First-principles data

Task: estimate the r2SCAN+rVV10 result for Cu₂UBr₆ (C2/c).
Answer: mean atoms-in-molecules (AIM) basin volume for Cu 14.8 Å^3, mean atoms-in-molecules (AIM) basin volume for U 20.0 Å^3 and mean atoms-in-molecules (AIM) basin volume for Br 35.3 Å^3

Task: estimate the r2SCAN with spin–orbit coupling result for Zr$_{3}$Co$_{2}$Zn$_{3}$ (P$\bar{6}$2m, hexagonal).
Answer: magnetocrystalline anisotropy constant -0.18 MJ/m³ and MAE -0.077 meV per magnetic atom

Q: What does r2SCAN+rVV10 with HSE06 band edges give for Te$_\text{V}$ in ScVTe$_{2}$O$_{8}$ (P2$_{1}$/c, monoclinic) (growth conditions giving the lowest defect formation energy)?
A: The formation energy (charge +1, Fermi level at VBM) is -0.62 eV, the formation energy (charge 0, Fermi level at VBM) is 1.70 eV, the formation energy (charge -1, Fermi level at VBM) is 3.56 eV and the formation energy (charge -2, Fermi level at VBM) is 6.47 eV.

Q: What does r2SCAN with spin–orbit coupling give for Fr$_{2}$FeF$_{6}$ (I4/mmm, tetragonal)?
A: The orbital contribution to the Fe magnetic moment with spins oriented along the c axis is 0.020 Bohr magnetons.

Task: estimate the r2SCAN+rVV10 with HSE06 band edges result for F$_\text{O}$ in C$_{18}$H$_{32}$CdN$_{6}$O$_{8}$ (C2, monoclinic) (4c site (0.07, 0.29, 0.31)).
Answer: classical barrier height E$_{b}$ for nonradiative h⁺ capture at q = 0 0.30 eV

Task: estimate the r2SCAN with HSE06 band edges result for C$_\text{O}$ in beta-dimagnesium diphosphate (2c site (0, 0, 0.5)).
Answer: trap level E$_{t}$ − E$_{v}$ (2+/+) 1.27 eV

Task: estimate the DFT (r2SCAN) result for La$_{5}$YAg$_{4}$ (P4/mmm, tetragonal).
Answer: η$_{Q}$(Y) 0.00

Task: estimate the r2SCAN with HSE06 band edges result for Ni$_\text{V}$ in LaV$_{2}$O$_{6}$(IO$_{3}$) (Pbcm, orthorhombic) (4c site (0.47, 0.25, 0)).
Answer: unpaired electron count at charge +1 2

Task: estimate the r2SCAN with HSE06 band edges result for Si on Al's site in BaAl2Sb2O7 (R32) (in the growth that favours it most).
Answer: formation energy (E$_{F}$ = E$_{g}$/2) 0.14 eV

Q: What does r2SCAN with spin–orbit coupling give for La2Mg4FeCu (Amm2)?
A: The orbital contribution to the Fe magnetic moment with spins oriented along the c axis is 0.061 Bohr magnetons and the Fe orbital magnetic moment (spin quantization axis along a) is 0.055 Bohr magnetons.

Task: estimate the r2SCAN with HSE06 band edges result for Ho on Na's site in Na2Ba2UO2S4 (P-1) (in the growth that favours it most) (remark: further charges may be stable).
Answer: formation energy (E$_{F}$ = E$_{g}$/2) 0.24 eV

Task: estimate the DFT (r2SCAN) result for recoil-free γ-ray resonance absorption by iridium-193 in SrCuIrO$_{5}$ (C2/c, monoclinic).
Answer: Mössbauer quadrupole splitting of iridium 1.73 mm/s, main component V$_{zz}$ of the EFG tensor at Ir 10.6 ×10²¹ V/m² and η$_{Q}$(Ir) 0.60

Q: What does DFT (r2SCAN) give for KSn$_{2}$ (P6$_{3}$/mmc, hexagonal)?
A: The energy above the hull (EAH) is 57 meV atom⁻¹.

Q: What does r2SCAN with spin–orbit coupling give for Sc$_{2}$TiMnSi$_{2}$ (P$\bar{4}$m2, tetragonal)?
A: The orbital contribution to the Ti magnetic moment with spins oriented along the c axis is -0.015 Bohr magnetons, the orbital contribution to the Mn magnetic moment with spins oriented along the c axis is 0.014 Bohr magnetons, the Ti orbital magnetic moment (spin quantization axis along a) is -0.012 Bohr magnetons and the Mn orbital magnetic moment (spin quantization axis along a) is 0.008 Bohr magnetons.

Q: What does r2SCAN+U give for Sr$_{2}$Mn$_{2}$SnO$_{8}$ (C2/m, monoclinic)?
A: The Sr root mean square displacement (1D RMSD) at 0 K is 0.038 Å, the Mn root mean square displacement (1D RMSD) at 0 K is 0.036 Å, the Sn root mean square displacement (1D RMSD) at 0 K is 0.031 Å and the O root mean square displacement (1D RMSD) at 0 K is 0.054 Å.

Task: estimate the r2SCAN with HSE06 band edges result for In$_\text{Ba}$ in barium indium niobate (Fm$\bar{3}$m, cubic).
Answer: emission FWHM at room temperature for hole capture in charge state 0 0.70 eV

Q: What does r2SCAN with HSE06 band edges give for Ti on Al's site in CaAl2SiO6 (Cc) (site 4a at 0.3 0.4 0.97, in the growth that favours it most) (remark: further charges may be stable)?
A: The formation energy (charge 0, Fermi level at VBM) is 1.35 eV.

Q: What does DFT (r2SCAN) give for Ba$_{3}$Sr (Cmcm, orthorhombic)?
A: The plasma frequency is 1.82 eV, the v$_{F}$,rms is 2.97 ×10⁵ m/s, the ρλ is 48.5 ×10⁻¹⁶ Ω m², the ħω_p,min is 1.21 eV, the ħω_p (max) is 2.63 eV and the ρλ product along the best axis is 25.3 ×10⁻¹⁶ Ω m².

Q: What does DFT (r2SCAN) give for RuIr$_{2}$Cu (P4/mmm, tetragonal)?
A: The main component V$_{zz}$ of the EFG tensor at Ir is 10.1 ×10²¹ V/m² and the η$_{Q}$(Ir) is 0.00.

Q: What does DFT (r2SCAN) give for recoil-free γ-ray resonance absorption by gold-197 in ZrTi$_{2}$Au (P4$_{2}$/mmc, tetragonal)?
A: The Mössbauer quadrupole splitting of gold is -0.34 mm/s, the main component V$_{zz}$ of the EFG tensor at Au is -3.09 ×10²¹ V/m² and the η$_{Q}$(Au) is 0.39.

Q: What does r2SCAN+U give for a random alloy of MgV0.25Al1.75O4 (Fd-3m)?
A: The V/N is 9.6 Å³ per atom.

Q: What does r2SCAN with spin–orbit coupling give for TiTaMoCo (F$\bar{4}$3m, cubic)?
A: The orbital contribution to the Mo magnetic moment with spins oriented along the c axis is -0.006 Bohr magnetons.

Task: estimate the DFT (r2SCAN) result for VCr$_{3}$ (P4/mmm, tetragonal) (remark: may be wrong, to judge by measurements).
Answer: T$_{Curie}$ 2580 K, T$_{MF}$ 3630 K, Θ$_{CW}$ -6220 K, width of the magnon spectrum 858 meV, D$_{sw}$ 11600 meV Å² and exchange stiffness coefficient 48 pJ/m

Task: estimate the DFT (r2SCAN) result for Sr2Rh3Ir2B4 (Fmmm).
Answer: main component V$_{zz}$ of the EFG tensor at Ir 32.0 ×10²¹ V/m² and η$_{Q}$(Ir) 0.18